Computed values

Task: estimate the binary-encounter-Bethe (BEB) theory on G0W0 levels//ωB97X-D3(BJ) result for gaseous SbFCl2 (name: dichlorofluoroantimony) (remark: not checked against measurements).
Answer: electron-impact TICS at 100 eV 11.2 Å², electron-impact TICS at 200 eV 8.88 Å², electron-impact TICS at 500 eV 5.19 Å² and electron-impact TICS at 1000 eV 3.14 Å²

Q: What does binary-encounter-Bethe (BEB) theory on G0W0 levels//ωB97X-D3(BJ) give for gaseous CH3CF=CH2 (name: 2-fluoropropene) (remark: not checked against measurements)?
A: The electron-impact TICS at 100 eV is 8.47 Å², the electron-impact TICS at 200 eV is 7.03 Å², the electron-impact TICS at 500 eV is 4.27 Å² and the electron-impact TICS at 1000 eV is 2.63 Å².

Q: What does binary-encounter-Bethe (BEB) theory on G0W0 levels//ωB97X-D3(BJ) give for gaseous AcOMe (name: methyl acetate) (remark: not checked against measurements)?
A: The electron-impact TICS at 100 eV is 10.7 Å², the electron-impact TICS at 200 eV is 8.88 Å², the electron-impact TICS at 500 eV is 5.40 Å² and the electron-impact TICS at 1000 eV is 3.32 Å².

Task: estimate the binary-encounter-Bethe (BEB) theory on G0W0 levels//ωB97X-D3(BJ) result for gaseous AlF2Br (name: bromodifluoroaluminium) (remark: not checked against measurements).
Answer: electron-impact TICS at 100 eV 8.18 Å², electron-impact TICS at 200 eV 6.76 Å², electron-impact TICS at 500 eV 4.13 Å² and electron-impact TICS at 1000 eV 2.55 Å²

Task: estimate the binary-encounter-Bethe (BEB) theory on G0W0 levels//ωB97X-D3(BJ) result for gaseous Ti(CF3)Cl3 (name: trichloro(trifluoromethyl)titanium) (remark: not checked against measurements).
Answer: electron-impact TICS at 100 eV 17.5 Å², electron-impact TICS at 200 eV 14.6 Å², electron-impact TICS at 500 eV 8.95 Å² and electron-impact TICS at 1000 eV 5.53 Å²

Q: What does binary-encounter-Bethe (BEB) theory on G0W0 levels//ωB97X-D3(BJ) give for gaseous Si(OH)(OMe)3 (name: hydroxytrimethoxysilane) (remark: not checked against measurements)?
A: The electron-impact TICS at 100 eV is 18.5 Å², the electron-impact TICS at 200 eV is 15.3 Å², the electron-impact TICS at 500 eV is 9.29 Å² and the electron-impact TICS at 1000 eV is 5.70 Å².

Q: What does binary-encounter-Bethe (BEB) theory on G0W0 levels//ωB97X-D3(BJ) give for gaseous C4H2 (name: butadiyne) (remark: not checked against measurements)?
A: The electron-impact TICS at 100 eV is 8.04 Å², the electron-impact TICS at 200 eV is 6.33 Å², the electron-impact TICS at 500 eV is 3.70 Å² and the electron-impact TICS at 1000 eV is 2.24 Å².

Task: estimate the binary-encounter-Bethe (BEB) theory on G0W0 levels//ωB97X-D3(BJ) result for gaseous ZnCl2(OH2) (name: aquadichlorozinc) (remark: not checked against measurements).
Answer: electron-impact TICS at 100 eV 11.9 Å², electron-impact TICS at 200 eV 9.86 Å², electron-impact TICS at 500 eV 6.18 Å² and electron-impact TICS at 1000 eV 3.89 Å²